Relaxed structures from a DFT study of Ga on In's site at the P core of the 90° Shockley partial in InP (F-43m)

They can include metastable forms and reference structures, such as a clean host or a free molecule. Learned potentials proposed many of the starting structures, and made any amorphous part.

The defect in the dipole's cell (GaIn287P288, charge +2, net moment 2 μB), relaxed in r2SCAN:
576
Lattice="20.4103 -20.5032 0.021 22.9027 20.5032 -0.0398 0 0 16.707" pbc="T T T"
P 11.42 -10.683 0.019
P 21.148 -7.262 0.001
P 28.306 -7.257 0.002
In 8.953 -6.402 0.012
In 30.693 -6.392 -0.003
P 37.693 -3.93 -0.003
P 8.86 -3.838 0.01
In 18.933 -2.99 0
P 3.572 -0.449 0.02
P 19.319 -0.45 0.002
In 8.174 0.437 0.037
P 36.883 2.931 -0.01
P 22.059 2.984 -0.007
P 15.005 3.107 -0.01
In 17.386 3.907 -0.001
In 24.481 3.858 -0.01
P 31.884 6.344 0.037
P 17.441 6.446 0.007
P 24.594 6.413 -0.005
In 27.019 7.249 0
In 34.307 7.235 -0.01
In 19.836 7.283 -0.003
P 12.65 9.807 -0.012
P 19.842 9.832 0.004
P 27.053 9.812 -0.007
In 15.048 10.634 0.034
In 22.239 10.689 -0.01
In 29.472 10.663 0.005
P 22.184 13.247 -0.018
P 29.441 13.23 -0.019
In 17.395 14.027 -0.006
In 24.589 14.094 -0.025
In 19.638 17.49 -0.035
In 31.864 3.763 0.109
P 15.009 13.178 0.09
In 14.551 0.598 0.201
In 33.143 -3.081 0.257
P 33.923 -0.619 0.897
In 12.047 0.633 1.43
P 35.998 -0.632 1.734
P 12.75 -3.721 1.944
In 12.674 -6.313 2.036
In 29.621 -3.04 2.045
P 30.044 -0.501 2.002
In 25.371 0.442 1.994
In 40.857 0.443 2.026
P 11.435 3.063 2.006
In 6.753 3.901 2.029
In 13.799 3.97 2.046
In 9.064 7.305 2.034
In 23.226 17.504 2.044
P 22.863 20.054 2.026
P 17.633 -17.512 2.083
In 20.04 -16.651 2.086
P 19.917 -14.098 2.088
P 27.09 -14.061 2.072
In 15.032 -13.273 2.094
In 22.319 -13.24 2.086
P 15.04 -10.691 2.091
P 22.289 -10.686 2.086
P 29.449 -10.664 2.079
In 31.855 -9.87 2.081
In 10.217 -9.788 2.112
In 17.467 -9.829 2.092
In 24.686 -9.82 2.088
P 17.523 -7.26 2.097
P 24.723 -7.268 2.086
P 31.833 -7.331 2.073
P 10.236 -7.198 2.098
In 19.952 -6.407 2.09
In 27.121 -6.419 2.085
P 27.227 -3.865 2.074
P 5.218 -3.837 2.098
P 20.113 -3.847 2.093
In 36.491 -3.147 2.09
In 7.641 -2.966 2.13
In 22.547 -2.974 2.069
In 15.283 -2.946 2.065
P 15.853 -0.445 2.146
P 22.927 -0.43 2.059
In 4.759 0.431 2.11
In 18.244 0.427 2.126
P 4.399 2.975 2.067
P 18.496 2.98 2.09
P 25.703 2.986 2.064
In 35.546 3.712 2.077
In 28.165 3.801 2.065
In 20.896 3.851 2.089
P 35.511 6.309 2.066
P 21 6.407 2.089
P 28.243 6.372 2.078
P 13.845 6.494 2.085
In 30.676 7.22 2.129
In 16.255 7.275 2.097
In 23.403 7.273 2.086
P 16.248 9.815 2.118
P 23.434 9.832 2.082
P 30.707 9.804 2.093
In 18.641 10.665 2.094
In 25.846 10.681 2.08
P 18.587 13.216 2.093
P 25.81 13.245 2.068
In 20.974 14.083 2.074
In 28.225 14.1 2.072
P 20.839 16.64 2.054
In 34.219 -6.531 2.217
P 7.222 -0.415 2.218
P 33.034 2.878 2.25
P 34.133 -3.993 2.383
In 32.346 0.413 2.648
P 12.181 -0.404 3.851
P 39.571 -0.44 4.045
In 28.822 0.416 4.038
In 37.085 0.421 3.984
P 30.631 -4.06 4.14
In 11.607 -2.912 4.094
P 26.432 -0.442 4.132
In 1.135 0.43 4.142
P 14.907 2.984 4.124
P 36.854 2.964 4.145
P 7.917 3.124 4.145
In 39.293 3.833 4.125
In 10.304 3.976 4.097
P 10.263 6.503 4.122
P 24.438 16.638 4.137
In 19.628 17.522 4.125
P 21.234 -17.524 4.175
In 23.624 -16.654 4.175
P 16.279 -14.109 4.176
P 23.508 -14.105 4.176
In 18.698 -13.251 4.175
In 25.896 -13.243 4.171
P 11.424 -10.694 4.192
P 18.679 -10.691 4.176
P 25.856 -10.697 4.175
In 28.248 -9.859 4.17
In 13.836 -9.781 4.17
In 21.092 -9.834 4.175
P 21.142 -7.276 4.175
P 28.249 -7.323 4.175
P 13.866 -7.192 4.152
In 30.66 -6.58 4.18
In 16.318 -6.376 4.183
In 23.547 -6.407 4.173
In 9.027 -6.286 4.188
P 23.689 -3.851 4.168
P 37.689 -3.902 4.194
P 16.438 -3.81 4.192
P 9.054 -3.672 4.186
In 3.937 -3.011 4.177
In 18.912 -2.975 4.178
In 26.094 -2.988 4.161
P 3.547 -0.463 4.158
P 19.34 -0.439 4.24
In 14.64 0.425 4.203
In 21.777 0.431 4.179
P 29.355 2.935 4.184
P 22.081 2.981 4.168
In 17.312 3.835 4.169
In 24.502 3.85 4.157
P 31.88 6.34 4.242
P 17.404 6.391 4.185
P 24.613 6.411 4.165
In 19.804 7.249 4.176
In 34.311 7.221 4.161
In 12.661 7.318 4.168
In 27.036 7.261 4.164
P 19.827 9.804 4.178
P 27.079 9.832 4.162
P 12.638 9.852 4.169
In 15.052 10.628 4.21
In 22.224 10.671 4.171
In 29.5 10.706 4.173
P 22.174 13.229 4.162
P 29.505 13.291 4.154
In 17.392 14.047 4.185
In 24.576 14.08 4.155
In 8.261 0.617 4.316
In 31.849 3.761 4.333
P 15.022 13.164 4.26
In 32.918 -3.123 4.48
P 32.247 -0.636 5.126
In 10.965 0.632 5.799
P 30.169 -0.637 5.95
P 36.123 -0.504 6.132
In 40.818 0.429 6.14
In 29.584 -3.13 6.236
P 4.396 2.983 6.243
P 11.428 3.09 6.192
In 28.127 3.84 6.247
In 13.846 3.889 6.234
P 13.831 6.437 6.244
In 9.066 7.299 6.221
P 25.805 13.231 6.24
In 20.969 14.09 6.245
In 28.219 14.084 6.237
P 20.825 16.649 6.22
In 23.215 17.512 6.22
P 22.855 20.064 6.182
P 17.606 -17.522 6.257
In 20.021 -16.663 6.261
P 19.905 -14.108 6.267
P 27.089 -14.062 6.27
In 22.309 -13.251 6.266
In 15.073 -13.229 6.266
P 15.055 -10.661 6.256
P 22.278 -10.695 6.267
P 29.45 -10.667 6.26
In 31.854 -9.86 6.288
In 10.219 -9.792 6.279
In 17.481 -9.821 6.263
In 24.676 -9.832 6.262
P 17.532 -7.26 6.259
P 24.708 -7.28 6.265
P 31.841 -7.323 6.296
P 10.235 -7.201 6.275
In 19.957 -6.41 6.263
In 27.107 -6.449 6.266
In 12.672 -6.32 6.261
P 5.208 -3.857 6.255
P 20.107 -3.853 6.26
P 27.19 -3.898 6.263
P 12.741 -3.725 6.26
In 36.5 -3.051 6.273
In 7.627 -2.978 6.253
In 22.532 -2.981 6.26
In 15.254 -2.925 6.3
P 7.06 -0.457 6.293
P 22.933 -0.441 6.269
In 4.658 0.434 6.252
In 18.094 0.43 6.306
In 25.345 0.454 6.25
P 18.477 2.972 6.258
P 25.684 2.996 6.257
In 20.889 3.836 6.252
In 35.641 3.835 6.277
In 6.757 3.901 6.264
P 20.998 6.396 6.26
P 28.232 6.4 6.264
P 35.56 6.395 6.252
In 30.664 7.247 6.308
In 16.234 7.259 6.273
In 23.404 7.261 6.253
P 16.238 9.804 6.298
P 23.434 9.821 6.255
P 30.702 9.823 6.269
In 18.635 10.651 6.265
In 25.847 10.666 6.252
P 18.589 13.202 6.264
In 34.234 -6.522 6.367
P 15.615 -0.378 6.407
P 33.22 2.934 6.432
P 34.181 -3.981 6.481
In 33.842 0.459 6.821
P 10.534 -0.474 8.064
In 29.121 0.424 8.196
In 37.361 0.398 8.166
P 21.231 -17.527 8.348
In 25.896 -13.204 8.349
In 28.276 -9.812 8.347
P 13.894 -7.232 8.33
P 16.485 -3.845 8.349
In 3.963 -2.999 8.349
In 11.284 -2.955 8.261
In 26.105 -2.963 8.347
P 39.75 -0.458 8.274
P 26.631 -0.436 8.264
In 1.126 0.423 8.331
In 21.739 0.435 8.336
P 36.881 2.929 8.345
P 7.941 2.995 8.325
P 22.062 2.981 8.347
P 29.39 2.963 8.316
P 15.005 3.108 8.341
In 39.294 3.847 8.321
In 10.284 3.945 8.296
In 24.484 3.857 8.343
P 24.596 6.411 8.349
P 10.255 6.475 8.306
In 34.308 7.235 8.345
In 12.66 7.281 8.333
In 19.836 7.283 8.349
P 12.644 9.817 8.346
P 27.054 9.809 8.348
In 22.238 10.689 8.342
P 22.183 13.247 8.334
P 29.441 13.229 8.334
In 17.39 14.029 8.349
In 24.588 14.093 8.327
P 24.456 16.653 8.306
In 19.631 17.488 8.319
In 23.621 -16.657 8.353
P 16.282 -14.097 8.359
P 23.516 -14.102 8.353
In 18.701 -13.242 8.358
P 11.421 -10.683 8.374
P 18.677 -10.681 8.357
P 25.877 -10.658 8.351
In 13.844 -9.809 8.352
In 21.09 -9.826 8.355
P 21.139 -7.266 8.357
P 28.303 -7.262 8.355
In 8.953 -6.402 8.366
In 16.338 -6.403 8.352
In 23.549 -6.402 8.355
In 30.701 -6.423 8.377
P 30.772 -3.86 8.381
P 37.682 -3.928 8.356
P 8.861 -3.838 8.363
P 23.698 -3.842 8.353
In 18.938 -2.992 8.359
P 19.321 -0.451 8.356
P 3.571 -0.449 8.374
In 8.174 0.437 8.39
In 17.386 3.907 8.351
P 31.885 6.344 8.393
P 17.441 6.447 8.358
In 27.021 7.245 8.357
P 19.841 9.832 8.355
In 15.044 10.639 8.387
In 29.472 10.662 8.359
P 15.002 13.184 8.442
In 31.867 3.763 8.471
In 33.178 -3.084 8.64
In 14.551 0.599 8.553
P 33.927 -0.616 9.258
In 12.047 0.634 9.783
P 36.003 -0.631 10.093
P 12.749 -3.722 10.298
In 25.372 0.441 10.345
P 17.633 -17.512 10.436
In 20.04 -16.651 10.439
P 19.917 -14.099 10.442
P 27.09 -14.061 10.427
In 15.031 -13.275 10.449
In 22.319 -13.24 10.439
P 15.04 -10.693 10.445
P 22.288 -10.686 10.44
P 29.448 -10.665 10.435
In 17.467 -9.829 10.448
In 24.685 -9.821 10.441
P 24.722 -7.269 10.441
In 19.952 -6.408 10.449
In 27.12 -6.421 10.438
In 12.673 -6.313 10.389
P 27.228 -3.867 10.434
P 5.218 -3.837 10.45
In 22.546 -2.975 10.449
In 15.283 -2.946 10.418
P 30.037 -0.511 10.367
P 22.928 -0.431 10.414
In 40.859 0.443 10.382
P 4.399 2.974 10.421
P 18.496 2.98 10.442
P 25.703 2.985 10.419
P 11.435 3.063 10.359
In 35.543 3.707 10.434
In 28.165 3.796 10.438
In 6.753 3.901 10.383
In 20.895 3.851 10.44
In 13.799 3.97 10.397
P 35.51 6.306 10.421
P 21 6.407 10.44
P 28.244 6.368 10.44
P 13.845 6.495 10.436
In 9.064 7.304 10.389
In 16.255 7.275 10.448
In 23.403 7.273 10.438
P 23.434 9.832 10.434
P 30.706 9.804 10.447
In 18.641 10.665 10.446
In 25.846 10.681 10.433
P 18.587 13.216 10.445
P 25.809 13.245 10.42
In 20.974 14.083 10.426
In 28.224 14.1 10.424
P 20.84 16.64 10.406
In 23.227 17.504 10.395
P 22.865 20.054 10.381
In 31.855 -9.871 10.45
In 10.216 -9.789 10.466
P 17.523 -7.261 10.453
P 31.834 -7.332 10.461
P 10.236 -7.198 10.451
P 20.113 -3.847 10.458
In 29.623 -3.05 10.488
In 36.498 -3.144 10.462
In 7.641 -2.966 10.483
P 15.853 -0.445 10.498
In 4.759 0.431 10.463
In 18.244 0.427 10.478
In 30.675 7.22 10.485
P 16.248 9.816 10.468
In 34.223 -6.533 10.578
P 7.222 -0.415 10.571
P 33.033 2.864 10.611
P 34.142 -3.997 10.772
In 32.336 0.395 11.018
P 12.181 -0.404 12.203
In 37.086 0.422 12.341
In 11.606 -2.912 12.447
P 39.574 -0.439 12.401
In 28.819 0.387 12.415
P 21.235 -17.523 12.528
In 23.625 -16.652 12.529
P 16.281 -14.108 12.531
P 23.509 -14.103 12.529
In 18.701 -13.248 12.529
In 25.897 -13.24 12.526
P 11.423 -10.695 12.546
P 18.683 -10.688 12.53
P 25.857 -10.694 12.529
In 28.249 -9.858 12.526
In 13.835 -9.782 12.525
In 21.096 -9.83 12.53
P 21.15 -7.271 12.532
P 28.249 -7.322 12.529
P 13.865 -7.193 12.506
In 16.317 -6.376 12.538
In 23.557 -6.401 12.531
In 9.026 -6.286 12.542
P 16.435 -3.81 12.547
P 23.723 -3.847 12.538
P 9.053 -3.672 12.539
In 3.938 -3.011 12.529
In 18.907 -2.974 12.536
In 26.138 -2.989 12.544
P 3.549 -0.463 12.512
P 26.423 -0.44 12.487
In 1.137 0.431 12.497
In 21.776 0.435 12.533
P 14.907 2.983 12.475
P 22.078 2.983 12.522
P 36.858 2.965 12.5
P 7.917 3.124 12.499
In 17.311 3.835 12.521
In 39.296 3.835 12.479
In 24.499 3.851 12.51
In 10.304 3.974 12.451
P 17.404 6.391 12.536
P 24.611 6.412 12.519
P 10.263 6.501 12.476
In 19.804 7.249 12.528
In 34.309 7.219 12.515
In 12.663 7.31 12.523
In 27.034 7.263 12.52
P 12.643 9.843 12.528
P 19.827 9.803 12.53
P 27.077 9.834 12.516
In 22.224 10.671 12.523
In 29.499 10.707 12.526
P 22.175 13.229 12.514
P 29.504 13.292 12.507
In 17.398 14.044 12.54
In 24.576 14.08 12.507
P 24.439 16.639 12.489
In 19.639 17.524 12.481
In 30.652 -6.563 12.56
P 30.583 -4.034 12.633
P 37.704 -3.904 12.554
P 19.339 -0.438 12.594
In 14.64 0.424 12.555
P 29.359 2.909 12.552
P 31.879 6.336 12.596
In 15.056 10.622 12.565
P 15.029 13.157 12.616
In 8.261 0.616 12.67
In 31.848 3.756 12.689
In 32.906 -3.14 12.862
P 32.211 -0.668 13.507
In 10.965 0.63 14.152
P 30.122 -0.774 14.314
P 36.11 -0.506 14.481
In 40.821 0.432 14.494
P 11.428 3.088 14.546
P 22.856 20.065 14.536
P 17.61 -17.519 14.611
In 20.025 -16.658 14.615
P 19.911 -14.101 14.62
P 27.09 -14.061 14.623
In 15.073 -13.229 14.62
In 22.316 -13.24 14.62
P 15.056 -10.66 14.61
P 22.293 -10.681 14.621
P 29.452 -10.668 14.614
In 31.856 -9.867 14.643
In 10.218 -9.792 14.633
In 17.483 -9.819 14.617
In 24.692 -9.808 14.616
P 17.535 -7.258 14.612
P 24.743 -7.25 14.618
P 10.233 -7.201 14.629
In 19.96 -6.407 14.617
In 27.147 -6.398 14.619
In 12.671 -6.32 14.614
P 5.208 -3.857 14.609
P 20.112 -3.851 14.614
P 27.363 -3.834 14.617
P 12.738 -3.725 14.614
Ga 29.621 -3.132 14.573
In 7.627 -2.979 14.607
In 22.538 -2.98 14.614
In 36.508 -3.05 14.627
P 7.06 -0.458 14.647
P 22.928 -0.438 14.623
In 4.658 0.435 14.605
In 25.338 0.458 14.605
P 4.396 2.984 14.597
P 18.475 2.974 14.612
P 25.681 2.999 14.61
In 20.887 3.839 14.605
In 28.126 3.837 14.603
In 35.642 3.833 14.63
In 6.757 3.901 14.617
In 13.848 3.883 14.588
P 13.834 6.43 14.598
P 20.997 6.398 14.613
P 28.231 6.398 14.616
P 35.56 6.394 14.605
In 9.067 7.298 14.575
In 16.237 7.255 14.627
In 23.403 7.261 14.606
P 23.433 9.822 14.608
P 30.701 9.823 14.622
In 18.638 10.648 14.619
In 25.846 10.669 14.604
P 18.595 13.199 14.618
P 25.805 13.233 14.593
In 20.973 14.09 14.599
In 28.219 14.084 14.59
P 20.834 16.649 14.574
In 23.221 17.513 14.574
P 31.848 -7.333 14.653
In 34.242 -6.533 14.722
In 15.249 -2.923 14.653
In 18.093 0.433 14.66
In 30.662 7.247 14.66
P 16.243 9.799 14.652
P 34.197 -3.993 14.839
P 15.614 -0.377 14.76
P 33.222 2.93 14.782
In 33.824 0.451 15.174
P 10.534 -0.474 16.418
In 29.116 0.395 16.527
In 37.353 0.398 16.514
P 30.72 -3.816 16.591
In 11.283 -2.955 16.616
P 39.745 -0.457 16.624
P 26.623 -0.43 16.619
In 10.285 3.943 16.649
P 21.232 -17.526 16.702
In 23.621 -16.655 16.706
P 16.284 -14.095 16.712
P 23.518 -14.1 16.706
In 18.703 -13.239 16.711
In 25.897 -13.2 16.701
P 18.681 -10.678 16.709
P 25.879 -10.653 16.704
In 13.843 -9.808 16.705
In 21.095 -9.822 16.707
In 28.278 -9.808 16.699
P 13.894 -7.232 16.683
In 16.337 -6.402 16.704
In 23.559 -6.396 16.704
P 16.482 -3.844 16.7
P 23.732 -3.838 16.69
In 3.965 -2.998 16.704
In 26.148 -2.963 16.672
In 1.127 0.425 16.685
In 21.736 0.438 16.69
P 29.393 2.941 16.657
P 7.94 2.994 16.678
In 39.296 3.849 16.674
P 10.256 6.473 16.659
In 12.663 7.272 16.686
P 24.457 16.654 16.662
